Relaxed structures from a DFT study of the etch step (*N)SiF3 + HCl(g) → *NH + SiClF3(g) (HCl breaking the last Si-N back bond; once the site has reacted with 2 HF; the site also has a dative bond to *NH2) on β-Si3N4(10-10) with 4.5 NH2 and 4.5 NH per nm²

They can include metastable forms, forms that only their symmetry keeps from distorting, and reference structures, such as a clean host or a free molecule. Many lattices were held, and may come from another functional. Learned potentials proposed many of the starting structures, and made any amorphous part.

A slab (31 H, 53 N and 35 Si atoms), relaxed in r2SCAN+rVV10 with the first 48 atoms held:
119
Lattice="11.5584 0 0 -1.5723 11.451 0 0 0 25" pbc="T T F"
H 10.957 0.417 6
H 8.768 2.325 6
H 6.58 4.234 6
H 4.391 6.142 6
H 2.203 8.051 6
H 0.014 9.96 6
H 4.838 0.961 7.159
H 2.649 2.869 7.159
H 0.461 4.778 7.159
H 9.831 6.686 7.159
H 7.642 8.595 7.159
H 5.454 10.504 7.159
Si 10.872 0.317 7.477
Si 8.683 2.225 7.477
Si 6.495 4.134 7.477
Si 4.306 6.042 7.477
Si 2.118 7.951 7.477
Si -0.071 9.859 7.477
N 5.232 0.477 7.955
N 9.247 0.663 7.975
N 3.044 2.386 7.955
N 7.058 2.571 7.975
N 0.855 4.294 7.955
N 4.87 4.48 7.975
N 10.225 6.203 7.955
N 2.681 6.388 7.975
N 8.037 8.111 7.955
N 0.493 8.297 7.975
N 5.848 10.02 7.955
N 9.863 10.205 7.975
N 0.355 1.511 8.179
N 9.725 3.42 8.179
N 7.536 5.328 8.179
N 5.348 7.237 8.179
N 3.159 9.145 8.179
N 0.971 11.054 8.179
Si 1.998 1.187 8.629
Si -0.191 3.095 8.629
Si 9.18 5.003 8.629
Si 6.991 6.912 8.629
Si 4.803 8.82 8.629
Si 2.614 10.729 8.629
Si 6.138 1.516 8.997
Si 3.95 3.425 8.997
Si 1.761 5.333 8.997
Si -0.427 7.242 8.997
Si 8.943 9.15 8.997
Si 6.754 11.059 8.997
N 7.257 0.607 9.94
N 5.064 2.511 9.938
N 2.874 4.414 9.941
N 0.688 6.321 9.942
N 10.05 8.233 9.944
N 7.864 10.141 9.943
N 2.124 1.274 10.355
N -0.07 3.164 10.363
N 9.298 5.079 10.363
N 7.102 6.985 10.366
N 4.919 8.89 10.362
N 2.756 10.814 10.363
Si 3.27 0.387 11.296
Si 1.044 2.24 11.324
Si 10.414 4.15 11.313
Si 8.219 6.06 11.315
Si 6.029 7.967 11.328
Si 3.908 9.931 11.314
Si 7.401 0.762 11.665
Si 5.211 2.656 11.657
Si 3.001 4.538 11.662
Si 0.797 6.431 11.671
Si 10.15 8.337 11.675
Si 7.979 10.277 11.669
H 0.861 8.713 11.944
N 9.024 0.406 12.146
N 6.841 2.334 12.118
N 4.633 4.216 12.14
N 2.448 6.125 12.121
N 9.605 9.916 12.149
N 0.202 7.968 12.17
N 4.194 1.439 12.285
N 1.955 3.33 12.301
N -0.241 5.226 12.314
N 9.114 7.131 12.325
N 6.935 9.058 12.312
N 4.798 11.004 12.319
N 0.151 1.2 12.391
N 9.528 3.126 12.386
N 7.338 5.032 12.394
N 5.151 6.923 12.41
N 0.753 10.9 12.377
N 3.153 8.895 12.481
Si -0.877 11.073 12.841
Si 10.095 1.569 12.898
Si 7.909 3.463 12.866
Si 5.711 5.354 12.865
Si 3.512 7.262 12.859
H 1.254 10.282 12.999
H 5.288 10.473 13.033
H 0.132 4.751 13.128
H 9.55 6.626 13.09
H 7.348 8.582 13.106
H 4.508 1.035 13.157
H 2.281 2.912 13.164
H 2.976 9.39 13.349
N -0.948 10.773 14.541
N 10.128 1.485 14.608
N 7.85 3.185 14.562
N 5.632 5.099 14.577
N 3.292 7.031 14.56
H 2.348 6.855 14.874
H -1.302 9.884 14.857
H 10.711 0.735 14.967
H 6.962 3.44 14.983
H 4.724 5.358 14.954
H 9.23 1.526 15.071
H 8.616 3.576 15.098
H 6.341 5.606 15.095
H 3.776 7.63 15.216
H -0.228 11.123 15.157

A slab (1 Cl, 3 F, 31 H, 53 N and 36 Si atoms), relaxed in r2SCAN+rVV10 with the first 48 atoms held:
124
Lattice="11.5584 0 0 -1.5723 11.451 0 0 0 25" pbc="T T F"
H 10.957 0.417 6
H 8.768 2.325 6
H 6.58 4.234 6
H 4.391 6.142 6
H 2.203 8.051 6
H 0.014 9.96 6
H 4.838 0.961 7.159
H 2.649 2.869 7.159
H 0.461 4.778 7.159
H 9.831 6.686 7.159
H 7.642 8.595 7.159
H 5.454 10.504 7.159
Si 10.872 0.317 7.477
Si 8.683 2.225 7.477
Si 6.495 4.134 7.477
Si 4.306 6.042 7.477
Si 2.118 7.951 7.477
Si -0.071 9.859 7.477
N 5.232 0.477 7.955
N 9.247 0.663 7.975
N 3.044 2.386 7.955
N 7.058 2.571 7.975
N 0.855 4.294 7.955
N 4.87 4.48 7.975
N 10.225 6.203 7.955
N 2.681 6.388 7.975
N 8.037 8.111 7.955
N 0.493 8.297 7.975
N 5.848 10.02 7.955
N 9.863 10.205 7.975
N 0.355 1.511 8.179
N 9.725 3.42 8.179
N 7.536 5.328 8.179
N 5.348 7.237 8.179
N 3.159 9.145 8.179
N 0.971 11.054 8.179
Si 1.998 1.187 8.629
Si -0.191 3.095 8.629
Si 9.18 5.003 8.629
Si 6.991 6.912 8.629
Si 4.803 8.82 8.629
Si 2.614 10.729 8.629
Si 6.138 1.516 8.997
Si 3.95 3.425 8.997
Si 1.761 5.333 8.997
Si -0.427 7.242 8.997
Si 8.943 9.15 8.997
Si 6.754 11.059 8.997
N 7.259 0.604 9.938
N 5.071 2.517 9.928
N 2.873 4.41 9.937
N 0.69 6.326 9.941
N 10.053 8.233 9.934
N 7.864 10.144 9.938
N 2.115 1.235 10.378
N -0.061 3.184 10.359
N 9.305 5.09 10.365
N 7.108 6.993 10.366
N 4.923 8.896 10.357
N 2.71 10.797 10.38
Si 1.073 2.283 11.309
Si 10.438 4.185 11.317
Si 8.236 6.086 11.321
Si 6.039 7.984 11.331
Si 3.9 9.924 11.316
Si 3.295 0.401 11.365
Si 5.24 2.693 11.64
Si 7.403 0.776 11.655
Si 3.031 4.566 11.653
Si 0.832 6.463 11.669
Si 10.186 8.351 11.654
Si 7.985 10.29 11.652
N 9.035 0.423 12.145
N 6.876 2.365 12.096
N 4.673 4.259 12.105
N 2.48 6.148 12.106
H 0.917 8.757 12.089
N 9.651 9.959 12.068
N 0.231 8.004 12.165
N 4.227 1.497 12.281
N 1.99 3.354 12.284
N -0.21 5.256 12.308
N 9.15 7.162 12.31
N 6.973 9.071 12.284
N 4.8 11.028 12.261
N 0.145 1.273 12.385
N 9.558 3.168 12.414
N 7.37 5.069 12.425
N 5.179 6.956 12.436
N 3.161 8.893 12.471
N 0.822 11.036 12.649
Si -0.887 11.144 12.723
Si 10.083 1.589 12.868
Si 7.924 3.491 12.874
Si 5.732 5.384 12.88
Si 3.531 7.284 12.878
H 9.545 6.691 13.116
H 4.529 1.13 13.175
H 2.266 2.976 13.182
H 0.134 4.812 13.152
H 7.186 8.735 13.213
H 4.912 10.763 13.23
H 2.87 9.401 13.299
Si 1.123 10.979 14.384
F 2.769 11.073 14.363
N -0.808 10.855 14.496
N 10.11 1.306 14.582
N 7.836 3.159 14.564
N 5.622 5.089 14.579
N 3.287 7.025 14.567
H 2.325 6.858 14.835
H -1.114 9.924 14.764
H 4.707 5.344 14.946
H 0.18 0.078 15
H 9.177 1.312 14.983
H 6.919 3.368 14.951
H 10.638 2.026 15.072
H 8.539 3.617 15.133
H 6.32 5.582 15.127
H 3.688 7.695 15.213
F 1.19 9.564 15.164
F 2.601 0.915 15.25
H 1.769 2.485 15.605
Cl 1.095 3.577 15.787

A slab (1 Cl, 3 F, 31 H, 53 N and 36 Si atoms), relaxed in r2SCAN+rVV10 with the first 48 atoms held:
124
Lattice="11.5584 0 0 -1.5723 11.451 0 0 0 25" pbc="T T F"
H 10.957 0.417 6
H 8.768 2.325 6
H 6.58 4.234 6
H 4.391 6.142 6
H 2.203 8.051 6
H 0.014 9.96 6
H 4.838 0.961 7.159
H 2.649 2.869 7.159
H 0.461 4.778 7.159
H 9.831 6.686 7.159
H 7.642 8.595 7.159
H 5.454 10.504 7.159
Si 10.872 0.317 7.477
Si 8.683 2.225 7.477
Si 6.495 4.134 7.477
Si 4.306 6.042 7.477
Si 2.118 7.951 7.477
Si -0.071 9.859 7.477
N 5.232 0.477 7.955
N 9.247 0.663 7.975
N 3.044 2.386 7.955
N 7.058 2.571 7.975
N 0.855 4.294 7.955
N 4.87 4.48 7.975
N 10.225 6.203 7.955
N 2.681 6.388 7.975
N 8.037 8.111 7.955
N 0.493 8.297 7.975
N 5.848 10.02 7.955
N 9.863 10.205 7.975
N 0.355 1.511 8.179
N 9.725 3.42 8.179
N 7.536 5.328 8.179
N 5.348 7.237 8.179
N 3.159 9.145 8.179
N 0.971 11.054 8.179
Si 1.998 1.187 8.629
Si -0.191 3.095 8.629
Si 9.18 5.003 8.629
Si 6.991 6.912 8.629
Si 4.803 8.82 8.629
Si 2.614 10.729 8.629
Si 6.138 1.516 8.997
Si 3.95 3.425 8.997
Si 1.761 5.333 8.997
Si -0.427 7.242 8.997
Si 8.943 9.15 8.997
Si 6.754 11.059 8.997
N 7.259 0.604 9.938
N 5.072 2.517 9.928
N 2.873 4.41 9.937
N 0.69 6.326 9.942
N 10.053 8.233 9.934
N 7.864 10.144 9.938
N 2.116 1.236 10.379
N -0.061 3.185 10.359
N 9.304 5.09 10.365
N 7.108 6.994 10.366
N 4.923 8.896 10.357
N 2.71 10.797 10.38
Si 1.073 2.283 11.31
Si 10.438 4.185 11.317
Si 8.236 6.086 11.321
Si 6.04 7.984 11.331
Si 3.9 9.924 11.315
Si 3.296 0.401 11.365
Si 5.24 2.693 11.64
Si 7.403 0.776 11.655
Si 3.031 4.566 11.654
Si 0.833 6.463 11.669
Si 10.186 8.351 11.654
Si 7.985 10.29 11.652
N 9.036 0.424 12.145
N 6.876 2.365 12.096
N 4.673 4.259 12.107
N 2.48 6.147 12.106
H 0.917 8.757 12.09
N 9.651 9.959 12.068
N 0.231 8.004 12.165
N 4.227 1.497 12.281
N 1.989 3.355 12.285
N -0.21 5.257 12.307
N 9.15 7.162 12.31
N 6.973 9.071 12.284
N 4.799 11.028 12.261
N 0.145 1.273 12.386
N 9.558 3.168 12.415
N 7.37 5.068 12.425
N 5.179 6.957 12.436
N 3.16 8.893 12.471
N 0.823 11.036 12.649
Si -0.887 11.144 12.723
Si 10.083 1.589 12.868
Si 7.924 3.49 12.874
Si 5.732 5.385 12.88
Si 3.531 7.284 12.877
H 9.545 6.692 13.116
H 4.526 1.133 13.177
H 2.261 2.981 13.185
H 0.128 4.815 13.155
H 7.181 8.738 13.215
H 4.903 10.769 13.232
H 2.869 9.402 13.297
Si 1.123 10.98 14.385
F 2.77 11.074 14.364
N -0.807 10.854 14.496
N 10.11 1.304 14.581
N 7.836 3.159 14.564
N 5.624 5.093 14.58
N 3.282 7.025 14.566
H 2.319 6.853 14.827
H -1.112 9.922 14.762
H 4.71 5.351 14.948
H 0.18 0.075 15
H 9.177 1.315 14.983
H 6.918 3.366 14.951
H 10.641 2.023 15.071
H 8.536 3.619 15.134
H 6.324 5.585 15.126
F 2.6 0.919 15.246
H 3.674 7.698 15.214
F 1.191 9.566 15.166
H 1.751 2.481 15.623
Cl 1.062 3.561 15.815
